YAlGe (Cmcm) | DFT-r2SCAN | Im ε_inter at ħω = 0.5 eV 21 | Im ε_inter at ħω = 0.75 eV 22 | Im ε_inter at ħω = 1 eV 29 | Im ε_inter at ħω = 1.25 eV 24 | Im ε_inter at ħω = 1.5 eV 22 | Im ε_inter at ħω = 2 eV 22
Ir3La8AsTe4 (R-3m) | r2SCAN+rVV10 | mean atomic volume 31 Å³/atom